DFT results

[rigid-ion Morse (force field)] cuprite copper(I) oxide, under biaxial strain of +2.4% in the (110) plane, other dimensions fixed: wavenumber of the lowest-lying optical phonon at the Brillouin zone centre (negative if imaginary) = 53.96 1/cm
[LDA] FeC2N2Te2 (space group No. 12): wavenumber of the lowest-lying optical phonon at the Brillouin zone centre (negative if imaginary) = 112.4 1/cm